Calculated properties

When the reaction H2* + F* → HF* + H* on Si-terminated C54-TiSi2(111) is calculated with rev-vdW-DF2 (remark: this method missed its lab check; DFT didn't follow the whole path), the E_act vs. separately adsorbed reactants is 1.11 eV.

We ran B3LYP-D4/C-PCM on the first transition state in the aqueous cleavage of the Ge-Si bond of Ge(OSiH3)2(SiH3)-SiH3 (a cluster model of SiGe under its native oxide) by water (3 further explicit waters, in pure water, direct path with no adduct; at this point: Ge-O forms, Ge-Si breaks and H transfer) and found that its length of the Ge–Si bond to the leaving group is 3.575 Å, its imaginary frequency (absolute value) is 41 cm-1, its Ge-O distance (forming bond) is 1.818 Å and its bond angle between the attacking and departing groups is 68 °.

We ran r²SCAN on a Ga atom (neighbours O at 1.85, 1.88 and 1.89 Å; nearest metal Zn at 2.91 Å; 1.8 Å from the defect) with the most spin in its sphere at an O vacancy (charge +1; the missing O was bonded to 2 Ga and 2 Zn; nearest metals Ga at 1.8 Å, Zn at 2.0 Å, Zn at 2.2 Å, Ga at 2.3 Å and Ga at 3.2 Å) in amorphous GaZnO_x (Ga/Zn = 5/1) (remark: not checked against measurements; a learned potential made the glass; this method's Ga and In couplings were 30 to 70% too small in two measured radicals; the isotropic part lacks core polarization; this form is never the stable one in HSE06) and found that its A_iso(⁶⁹Ga) is 2558 MHz, its smallest-magnitude principal value of the ⁶⁹Ga hyperfine tensor is 2495 MHz, its intermediate-magnitude principal component of the gallium-69 hyperfine interaction is 2499 MHz and its principal ⁶⁹Ga hyperfine coupling constant of largest magnitude is 2681 MHz.

When gaseous WF5(OiPr) (name: pentafluoro(isopropoxo)tungsten) is calculated with ωB97M-V//ωB97X-D3(BJ), the O(2p) character of the hole left by vertical ionisation is 41 %, the C(2p) character of the hole left by vertical ionisation is 32 %, the H(1s) character of the hole left by vertical ionisation is 11 %, the F(2p) character of the hole left by vertical ionisation is 9 %, the W(5d) character of the hole left by vertical ionisation is 4 % and the r_rms of the orbital vacated on vertical ionisation is 1.8 Å.

When a Hf atom (in Cl2Hf; bonded to 2 Cl, and to 2 O of the surface) of the adsorbed product of the step O-H* + O-HfCl3* → (O)2HfCl2* + HCl (earlier: HfCl4 binds at O-H and loses Cl as HCl) on amorphous SiO₂ with a surface OH density of 4.1 nm⁻² (areal coverage of 0.69 per square nanometer) is calculated with HSE06 ΔSCF on r2SCAN+rVV10 geometries (remark: its lab check passed, but had no case like this; one small patch, and a learned potential made the glass; the surface is metastable, as it has a lower form; its calibration, in a metal, may not carry over; the product may have lower forms; less sure for a transition metal in a compound), the hafnium 4f7/2 ionisation energy referred to the adsorbate-free surface's vacuum level after calibration against a single measured line is 23.34 eV.

We ran ωB97M-V/SMD//B3LYP-D4 on the aqueous cleavage of the Si-H bond of Si(GeH3)3-H (a cluster model of SiGe) by water (3 further explicit waters, in pure water, associative path) (remark: this method missed its lab check; in ωB97M-V/SMD it lies below a neighboring minimum, so is no barrier from that side) and found that its Gibbs activation energy ΔG‡ of TS1 measured from the separate reactants (2 H transfers with formation of the Si-O bond, 25 °C) is 116.6 kJ/mol.

We ran LAK on r2SCAN geometries on an O atom (bonded to 2 Ga and 1 Zn; 2.57 Å from the defect) at interstitial H (charge -1; as a hydroxyl; nearest metals Zn at 2.3 Å, Zn at 2.5 Å, Ga at 2.6 Å, Zn at 2.6 Å and Ga at 2.7 Å) in amorphous InGaZnO₄ (remark: such values missed their lab check; a learned potential made the glass; metals trap two of the electrons, and in HSE06 such forms are almost never as stable as charge +1) and found that its ¹⁷O quadrupole coupling C_Q (eQV_zz/h) is 4.67 MHz.

When a C atom (in C6H16HfN2; bonded to 2 H, N and C; C-N 1.45 Å, C-C 1.52 Å) of the adsorbed product of the step O-H* + O-Hf(NEtMe)3* → (O)2Hf(NEtMe)2* + HNEtMe (earlier: Hf(NEtMe)4 binds at O-H and loses NEtMe as HNEtMe) on hydroxylated (0001) surface of α-Al₂O₃ with a bridging OH density of 15.3 nm⁻² (areal coverage of 0.73 per square nanometer) is calculated with HSE06 ΔSCF on r2SCAN+rVV10 geometries (remark: its lab check passed, but had no case like this; the product may have lower forms), the carbon 1s ionisation energy referred to the adsorbate-free surface's vacuum level after calibration against a single measured line is 289.70 eV.

When Pca2₁ Hf₀.₇₅Zr₀.₂₅O₂ with an uncompensated oxygen-vacancy concentration of 3.12% of the O sublattice (zero external stress, one Hf₂₄Zr₈O₆₂ SQS supercell, one domain, index 1 for the long axis and 3 for the polar axis, pointing along P relative to fluorite) is calculated with LDA (remark: not checked against measurements), the stiffness matrix element C11 is 410 GPa, the stiffness matrix element C22 is 395 GPa, the stiffness matrix element C33 is 356 GPa, the stiffness matrix element C23 is 131 GPa, the stiffness matrix element C13 is 130 GPa and the stiffness matrix element C12 is 171 GPa.

When Pt_Si in zinc blende Si₀.₅Ge₀.₅ (atomically ordered alloy, global-minimum geometry for each charge state q) is calculated with r²SCAN (remark: not checked against measurements), the algebraically smallest eigenvalue of P_ij, the elastic dipole tensor, in the +1 charge state with E_F at the valence-band edge (positive if the crystal expands) is -2.2 eV, the intermediate principal value of the elastic dipole tensor (positive = expansive) for charge state +1, Fermi level at the VBM is -1.4 eV and the highest principal component of the elastic dipole tensor, P_max (charge state +1, Fermi level at the valence band maximum, positive for expansion of the host) is 6.2 eV.

We ran ωB97M-V/SMD//B3LYP-D4 on aqueous Si(SiH3)(NH2)(OH)-H (before any attack on the bond shown by the dash) and found that its Wiberg index of the scissile Si–H bond to the leaving group is 0.90, its net atomic charge of the silicon centre from intrinsic atomic orbitals is 1.16 e, its IAO charge q(H) of the leaving atom is -0.18 e, its E(HOMO) is -9.771 eV and its lowest virtual orbital energy ε_L (possibly a diffuse state) is 0.969 eV.

When the band of the scissor of NH2 bonded to Si (6 modes per cell) at the reacting site after the step N-H* + MoF6 → N-MoF5* + HF on β-Si3N4(0001) with 6.0 NH2 and 6.0 NH per nm² (1.5 nm² cell) is calculated with r2SCAN+rVV10 (remark: not checked against measurements; the product may have lower forms), the absolute IR intensity A per cell (E-field perpendicular to the surface) is 150 km/mol.

When the NCO⁺ + H dissociation pathway of isolated HNCO⁺ (parent molecule: isocyanic acid) is calculated with ωB97M-V//ωB97X-D3(BJ) (remark: not checked against measurements), the energy of dissociation at 0 K is 4.86 eV.

When the reaction TiCpCl3* + SiH3* → TiCpCl2* + SiH3Cl* on Si-terminated TiSi(210) (axes b < c < a) is calculated with RPBE//rev-vdW-DF2, the E_act vs. separately adsorbed reactants is 0.24 eV.

When In_Zn in zincite (ZnO) (charge state +1, free-carrier scattering neglected, defect concentration 1 × 10²⁰ cm⁻³, directionally averaged) is calculated with PBEsol (partly with r2SCAN force constants) + T-matrix and Boltzmann transport (remark: the same calculation in r2SCAN missed its lab check on dopants that give free carriers; the defect's scattering is probably a little low), the phonon thermal conductivity at 300 K with defect-induced force-constant changes but no mass difference is 41.6 W/m·K.

We ran PBEsol on 4-atom tin cluster on the (110) surface of molybdenum (most stable structure located, not reacted with the substrate) (remark: the same calculation in r2SCAN+rVV10 missed its lab check; the program warned about an electronic state) and found that its cluster binding energy per atom with respect to atoms in vacuum (> 0 if bound) is 4.86 eV.

We ran LDA on ZB Al₀.₇₅Sc₀.₂₅N containing germanium dopants on 6.25% of cation sites and compensating cation vacancies at a site fraction of 2.08% (unstressed, disorder represented by a single Al₃₂Sc₁₂Ge₃N₄₈ quasirandom cell) (remark: not checked against measurements) and found that its a is 4.468 Å.

We ran rev-vdW-DF2 on an adlayer of Me-amd on Al-terminated RuAl(100) (1.07 nm² cell, Me-amd: N,N'-dimethylacetamidinate) and found that its work function at a coverage of 0.9 per nm² is 2.66 eV, its average Bader charge per adsorbate at a coverage of 0.9 nm⁻² is -1.00 e, its work function at a coverage of 1.9 per nm² is 2.26 eV, its average Bader charge per adsorbate at a coverage of 1.9 nm⁻² is -1.01 e, its work function at a coverage of 2.8 per nm² is 2.00 eV and its average Bader charge per adsorbate at a coverage of 2.8 nm⁻² is -1.02 e.

We ran LAK on r2SCAN geometries on an In atom (neighbours O at 2.02, 2.02, 2.07 and 2.09 Å; nearest metal Ga at 3.37 Å; 5.76 Å from the defect) at interstitial H (charge 0; as a hydroxyl; nearest metals Ga at 2.1 Å, Ga at 2.4 Å, In at 2.7 Å, Ga at 2.7 Å and Ga at 3.3 Å) in amorphous InGaO_x (In/Ga = 1/5) (remark: not checked against measurements; a learned potential made the glass; the isotropic part lacks core polarization; this form is never the stable one in HSE06) and found that its Fermi contact term for ¹¹⁵In is 39.0 MHz, its principal ¹¹⁵In hyperfine coupling constant of least magnitude is 38.7 MHz, its ¹¹⁵In HFCC (intermediate-magnitude principal component) is 38.9 MHz and its largest-magnitude principal value of the ¹¹⁵In hyperfine tensor is 39.4 MHz.

We ran ωB97M(2)//PBE0-D3(BJ) on the gas-phase reaction Co(acac)(C2H4)2 + NH3 → Co(NH2)(C2H4)2 + Hacac (acac: acetylacetonato) (remark: not checked against measurements; a ground state's spin is unsure) and found that its ΔH_rxn at 298 K is 121.9 kJ/mol.

We ran RPBE on Ir_Rh in fcc Rh (remark: the same calculation in PBEsol missed its lab check) and found that its elastic dipole P, with P_ij = P δ_ij (positive for expansion of the host) is 0.4 eV.

We ran transition-state theory on rev-vdW-DF2//r2SCAN+rVV10 on the reaction SiH2Cl* + H* → SiH2* + HCl(g) (elimination from an adsorbed fragment; the group's Cl leaves with the other site's H, and its Si atom bonds to that site) at two neighbouring top atoms (C-SiH2Cl and C-H) on 4H-SiC(0001̄) passivated with hydrogen except at the sites involved (0.98 nm² supercell) (remark: not checked against measurements) and found that its common logarithm of the barrier-crossing rate coefficient in s⁻¹ at 1100 °C is 3.4, its common logarithm of the barrier-crossing rate coefficient in s⁻¹ at 1350 °C is 4.9 and its common logarithm of the barrier-crossing rate coefficient in s⁻¹ at 1600 °C is 6.0.

We ran ωB97X-D3(BJ) on the oxidative addition MoBr₄(g) + SiH₄(g) → MoH(SiH₃)Br₄(g) (remark: a species has a lower, rearranged form) and found that its S(products) − S(reactants) at 298 K and 1 bar is -137.0 J/(mol K) and its ΔZPE of reaction is 9.5 kJ/mol.

We ran LAK ΔSCF on r2SCAN geometries on a random atom in non-crystalline In–Ga–Zn oxide with [In]:[Ga]:[Zn] = 10:1:1 (pristine) (remark: not checked against measurements; a learned potential made the glass) and found that its In 3d XPS binding-energy shift from the element's mean in the defect-free film (8-site average) is 0.05 eV, its lowest In 3d core-level shift among 8 sites, relative to the mean In 3d binding energy of the defect-free film is -0.16 eV, its In 3d binding energy minus its mean over In atoms in the defect-free film, highest of 8 sites is 0.32 eV, its In 3d binding energy shift scatter (1σ, 8 sites) is 0.18 eV, its average In 3d binding energy shift of the 4 In atoms coordinated by 5 O, with respect to the In average in the defect-free film is 0.13 eV and its average In 3d binding energy shift of the 4 In atoms coordinated by 6 O, with respect to the In average in the defect-free film is -0.02 eV.

We ran RPBE//rev-vdW-DF2 on the surface reaction AlI₃* + CoCl₂* ⟶ AlClI₃* + CoCl* on the Al/Co-terminated CoAl(110) slab (remark: this method puts whole depositions too far uphill; an adsorbate has partly split; the program warned about an electronic state) and found that its energy change of the surface reaction, each species adsorbed on its own is 0.08 eV.

When the reaction of Al(CH₃)₂Cl with SiHCl₃ to form Al(SiCl₃)(CH₃)₂ and HCl in the gas phase is calculated with PW6B95-D3(BJ)//ωB97X-D3(BJ) (remark: not checked against measurements), the Δ_rH(298 K) is 154.5 kJ/mol.

We ran RPBE on oxygen diffusion in the Cu lattice (remark: the same calculation in r2SCAN missed its lab check) and found that its migration barrier of the interstitial O is 0.47 eV.

When an adlayer of vtms on Al-terminated θ-CuAl2(001) (1.46 nm² cell, vtms: vinyltrimethylsilane, SiC5H12) is calculated with r2SCAN+rVV10//rev-vdW-DF2 (remark: not checked against measurements), the average adsorption energy per adsorbate at a coverage of 0.7 nm⁻² (negative if bound) is -1.71 eV, the average adsorption energy per adsorbate at a coverage of 1.4 nm⁻² (negative if bound) is -1.76 eV, the average adsorption energy per adsorbate at a coverage of 2.1 nm⁻² (negative if bound) is -1.72 eV and the average adsorption energy per adsorbate at a coverage of 2.7 nm⁻² (negative if bound) is -1.75 eV.

We ran optB88-vdW//rev-vdW-DF2 on SiF₂I on the Co/Si-terminated (110) surface of CoSi₂ (remark: the same calculation in rev-vdW-DF2 missed its lab check; some starts fell apart, so it may be short-lived) and found that its reaction energy of formation from gaseous HF, SiH₄, HI and H₂ is -4.70 eV.

When MoO₂Cl₂ adsorbed on Si(111)-(1×1)-H with monolayer H termination of the top Si atoms (not dissociated, surface concentration 0.87E14 cm-2) is calculated with r2SCAN+rVV10 (remark: at best metastable, as a reacted form is lower in r2SCAN+rVV10), the sum of the net atomic Bader charges over the adsorbate is -0.03 e and the adsorption-induced vacuum level shift is 0.24 eV.

When the V_O–Hᵢ complex in bixbyite In₂O₃ [Ia3̄, no. 206] (N↑ − N↓ equivalent to 1 μB at q = +2 and 0 μB at q = +1, higher-lying local minimum at q = +1) is calculated with HISS (remark: one charge is never the lowest (negative U); the pair isn't bound at some charges; from an extrapolated curve; such values missed their lab check), the structural relaxation energy of the q = +1 state from the atomic positions of the q = +2 state is 0.51 eV and the electron–phonon coupling strength (Huang–Rhys factor) in charge state +1, from the geometry of charge state +2 is 19.

We ran r2SCAN+rVV10 with spin–orbit coupling on vanadium on Se's site in free-standing monolayer 2H-WSe2 (remark: such values missed their lab check) and found that its (0/+1) level relative to the valence band maximum is -0.10 eV, its (0/+1) level's depth below the conduction band minimum is 1.51 eV, its vacuum-aligned ε(+1/0) is -5.19 eV, its (−1/0) level relative to the valence band maximum is 1.25 eV, its (−1/0) level's depth below the conduction band minimum is 0.17 eV and its vacuum-aligned ε(0/-1) is -3.84 eV.